Ca₂NF (calcium nitride fluoride) (No. 141) by DFT-r2SCAN -> modulus of rigidity (G) 53.7 GPa, elastic modulus (E) 130 GPa, Poisson's coefficient ν 0.21, density 3.07 g cm⁻³, bulk modulus of elasticity 69.8 GPa, universal anisotropy index A^U 0.53